Computed values

H3PO4-promoted Si–N hydrolysis of the silicon nitride model cluster Si(NH2)3-NHSiH3 in water (3 further explicit waters, etchant at 1 mol/L, associative path) was studied in r²SCAN-D4/SMD//B3LYP-D4 (remark: this method missed its lab check), where its G_rel of the 4th TS (H transfer, 25 °C, zero at separated reactants) equals -42.9 kJ/mol and its free energy of TS5 (Si-N bond breaking) at 25 °C with respect to the separated reactants equals -37.9 kJ/mol.

Within HISS, a Ge monovacancy in the vicinity of the Si0.75Ge0.25(001)/SiO2 interface with Si0.75Ge0.25 epitaxially strained to Si (6.1 Å into the Si0.75Ge0.25 from interface 2, at a site bonded to 1 Ge + 3 Si) (remark: one site in one model; a nearby site is lower; a lower state of another sort isn't counted; not converged with the cell's size; the same calculation in HSE06 missed its lab check) is found to have a thermodynamic charge transition level ε(0/-1) referenced to the Si0.75Ge0.25 valence band maximum of 0.66 eV and a thermodynamic charge transition level ε(-1/-2) referenced to the Si0.75Ge0.25 valence band maximum of 1.06 eV.

A C atom (in C12H14Hf; bonded to 3 H and C; 1.1 Å above the adsorbate-free surface's top heavy atom) of the adsorbed product of the step O-H* + O-Hf(MeCp)2(OMe)* → (O)2Hf(MeCp)2* + MeOH (earlier: Hf(MeCp)2Me(OMe) binds at O-H and loses Me as CH4) on hydroxylated m-HfO2(-111) with terminal and bridging OH coverages of 2.3 and 2.3 nm⁻² (coverage 0.76 per nm²) was studied in r²SCAN ΔSCF on r²SCAN+rVV10 geometries (remark: not checked against measurements; the product may have lower forms), where its core-level C 1s binding-energy shift (relative to C bonded to 3 H and C in gaseous Hf(MeCp)2Me(OMe)) equals -0.21 eV.

Within HSE06 on r²SCAN geometries, an O atom (bonded to 3 In and 1 Zn; 3.87 Å from the defect) at an O vacancy holding one H (charge -1; as H on metal; the missing O was bonded to 4 In; nearest metals In at 2.0 Å, In at 2.2 Å, In at 2.3 Å, In at 2.6 Å and Zn at 3.5 Å) in amorphous indium-zinc oxide (2:1 In:Zn) (remark: such values missed their lab check; a learned potential made the glass; it may ionize in a larger cell; metals trap two of the electrons, and in HSE06 such forms are almost never as stable as charge +1; the sign means little, as η is near 1) is found to have a C_Q(¹⁷O) of -3.34 MHz.

Within r²SCAN on HSE06 geometries, the point defect Ta_Hf in HfZrO4 (HZO) (Pc) (polar orthorhombic phase, Hf and Zr in alternate (001) planes, charge 0, spin 1/2, about C1 symmetry, nucleus: Zr with 7 O at 2.04 to 2.26 Å, 3.92 Å from the atom with the most spin) is found to have a local spin population from Voronoi analysis of 0.012 electrons.

The reaction Si-H* + AlMe3 → Si-Me* + AlHMe2 (ligand's swap with surface hydrogen) on hydrogen-passivated Si(100)-2×1 surface with one H bonded to each dimer Si atom (1.18 nm² cell) was studied in HSE06-D3(BJ)//r²SCAN+rVV10 (remark: not checked against measurements), where its E(pre-reaction complex) − E(surface) − E(gas-phase reactant) equals -0.61 eV, its E(separated products) − E(separated reactants) equals 0.02 eV, its net energy change from isolated reactants to isolated products at the most favorable site examined equals -0.04 eV, its reaction energy ΔE from non-interacting reactants to adsorbed products, desorption not included equals -0.68 eV and its E_des of the gas-phase product equals 0.71 eV.

Ni(CH2CHCH2)Cp adsorbed on Al/Ni-terminated NiAl(110) precovered with 2.1 CH3CH(CH2)CH3 per nm² (0.94 nm² cell) was studied in rev-vdW-DF2 (remark: this method missed its lab check on clean surfaces), where its E_f vs. gas-phase Ni(CH2CHCH2)Cp equals -0.71 eV and its weakening of adsorption relative to the clean surface (positive if weaker) equals -0.11 eV.

Within PBEsol on HSE06 geometries, the point defect Mn_Ga in GaN (gallium(III) nitride) (charge +1, spin 3/2, about Cs symmetry) is found to have a sum of Ga atomic spin populations of 0.14 electrons, a sum of Mn atomic spin populations of 2.70 electrons and a sum of N atomic spin populations of 0.16 electrons.

C_O–C_O in α-quartz silicon dioxide (P3221) (in its lowest form at each charge) was studied in r2SCAN (remark: depends on the cell's size; not checked against measurements), where its relaxation volume for q = -1, EF at the VBM equals -4.2 Å3 and its Ω_rel for q = -1 with EF at the conduction-band minimum equals -19.2 Å3.

Within BEEF-vdW on rev-vdW-DF2 geometries, an ordered monolayer of the carboxylic acid C9H18O2 (R-COOH → RCOO* + ½ H2, R = octyl) on clean θ-TaN(0001) slab terminated in Ta (4.48 molecules per nm², 1 per cell) (remark: this kind of calculation missed its lab check; such changes were mostly too negative; a carboxylate has bent over, and binds through its carbon too) is found to have a work function difference (coated minus uncoated) of -2.26 eV.

Within HSE06 ΔSCF on r²SCAN geometries, an O atom (neighbours Ga at 1.84 Å (which has 4 O), Ga at 1.89 Å (3 O), Zn at 2.05 Å (4 O); 2.44 Å from the defect) at an O vacancy (charge 0; the missing O was bonded to 2 Ga and 1 Zn; nearest metals Ga at 1.4 Å, Ga at 1.7 Å, Zn at 2.1 Å, Ga at 3.5 Å and Ga at 3.8 Å) in amorphous Ga-Zn oxide (Ga:Zn = 2:1) (remark: not checked against measurements; a learned potential made the glass) is found to have a XPS chemical shift ΔEb of the O 1s level relative to its mean in the defect-free film of -0.31 eV.

Within RPBE//rev-vdW-DF2, the reaction MoCl5* → MoCl4* + Cl* on Si-terminated tetragonal MoSi2(112) precovered with 5.6 I per nm² (1.24 nm² cell) (remark: the surface itself rearranges; the layer rearranges into a higher form than its reference, and a lower one may exist; the search may have missed a lower arrangement of the layer; the reactant is unbound in this method, so this means little; the top lies below the separated reactants or products) is found to have an activation barrier relative to the adsorbed reactant of -0.02 eV.